Calculated properties

VTlF2, slab cut parallel to the (11-20) plane, approximately 10 Å thick, indexed in the ordered unit cell, with In on the outermost Tl sites by r2SCAN => DOS within ~0.2 eV of E_F 0.178 states/eV per atom, spin polarization ratio near the Fermi energy 22.70 %, largest local magnetic moment (spin contribution) 2.430 μ_B
orthorhombic MoAlGe (Fmm2) by r2SCAN => lattice constant a 4.615 angstrom, b 4.616 angstrom, cell length c 8.458 angstrom, crystallographic density D_x 7.209 g/cm3, mean distance to the closest neighbouring atom 2.678 angstrom, mean nearest-neighbour (NN) distance of aluminum for a coordination number of 10 2.738 angstrom
monoclinic Co2Pt5Ni5 (C2/m), V_Co^{×}, 36-site supercell by optPBE-vdW => DOS within ~0.4 eV of E_F 1.400 states/eV per atom, spin polarization ratio near the Fermi energy -38.48 %, cell spin magnetic moment 23.34 μ_B, largest local magnetic moment (spin contribution) 1.920 μ_B
hexagonal ordered Sn0.5Ge0.25Si0.25 (P63mc), Si_Sn^{×} (next to 1 Si and 3 Sn), 32-atom supercell, referenced to the pure elements by r2SCAN => E_form -0.1 eV
(100) tetragonal Sn2HgS3 surface (I4/mmm), 7.9-Å-thick slab by HSE06 => valence band maximum below the vacuum level 5.3 eV
(0001) D019 trinickel aluminide surface, 8.1-Å-thick slab by mTASK => net spin moment 0.4 Bohr magnetons per atom
titanite-type CaGe2O5 (C2/c), vanadium dopant on a Ge site (6-fold site), substituted fraction x = 1/8 by r2SCAN => cell spin magnetic moment 1 μ_B, largest local magnetic moment (spin contribution) 0.845 μ_B
cubic MgAgSn (F-43m) by r2SCAN => DOS within ~0.4 eV of E_F 0.328 states/eV per atom
hexagonal YCo3Ga2 (P6/mmm), Ga_i^{×}, 36-atom supercell, referenced to the pure elements by r2SCAN (remark: doubtful) => E_form 1.1 eV
tetragonal LaPt2Zn2 (I4/mmm) by PET-OMAD-S (machine-learned potential) => volume per atom 19 A^3/atom
Ruddlesden-Popper Ba2ZrO4 (I4/mmm), Na_Ba, substituted fraction x = 1/10 by r2SCANh (remark: doubtful) => cell spin magnetic moment 1 μ_B
cubic CuZnBi (F-43m) by MGGAC => DOS within ~0.4 eV of E_F 0.306 states/eV per atom
orthorhombic InAlTe3 (Cmc21) by PBEsol+D3(BJ) => heat of formation -0.3 eV atom⁻¹
TaNi2P2, slab cut parallel to the (11-20) plane, approximately 15 Å thick, indexed in the ordered unit cell, with Pt on the outermost Ni sites by HSE06 => computed bandgap energy 0.0 eV
(100) orthorhombic MgPb2SSe2 surface (Imm2), 6.1-Å-thick slab by PBEsol => WF 4.2 eV
(100) tetragonal Zr2AgAl surface (I4/mmm), 4.3-Å-thick slab by EAM (force field) => E_surf 1.4 J/m2